## Ge monovacancy in the vicinity of the Si$_{0.75}$Ge$_{0.25}$(001)/SiO$_2$ interface with Si$_{0.75}$Ge$_{0.25}$ epitaxially strained to Si, d$_{int}$ = 2.1 Å in Si$_{0.75}$Ge$_{0.25}$ (interface #1), 1NN shell: 1 Ge, 3 Si
DFT-HSE06 results
remark: one site in one model; the defect moves or rebonds away from this site; includes a wider rearrangement of the stack; its rebonding leaves an atom further out short of a bond; this method missed its lab check
0/-1 CTL relative to the Si$_{0.75}$Ge$_{0.25}$ VBM: 0.45 eV
thermodynamic transition level (0/-1), energy below the conduction band edge of Si$_{0.75}$Ge$_{0.25}$: 0.46 eV
CTL (0/-1) depth below the a-SiO$_2$ CBM: 3.28 eV

## interstitial Ge near the interface of HfO2/SiO2 on Si0.75Ge0.25(001) strained to Si, 1.4 Å into the amorphous SiO2 from interface 4, the lower (001) face of Si0.75Ge0.25 against SiO2, bonded to 3 O at charge +2, bonded to 1 H + 1 O + 2 Si at charge 0
TASK results
remark: one site in one model; one charge is only metastable; the defect moves or rebonds away from this site; not converged with the cell's size; the same calculation in HSE06 missed its lab check
+2/0 CTL relative to the Si$_{0.75}$Ge$_{0.25}$ VBM: -1.35 eV